Computed values

According to PBE+D3(BJ), BiSbS2I2 (Pmn21) (+1.5% uniaxial strain along [100]) has an elastic strain energy of 0.956 meV atom⁻¹ and a uniaxial stress (tension positive) of 0.693 GPa.

According to MACE-MPA-0 (machine-learned potential), CuAl5 (R-3c) has a heat of formation of 0.00 eV per atom.